PBEsol+D3(BJ) predicts that NaCdF$_3$ (sodium cadmium fluoride) (No. 221) has a bulk modulus B$_0$ of 67 GPa. r2SCAN gives Na$_3$ClBr$_2$ (No. 164) a theoretical band-gap energy of 5.02 eV.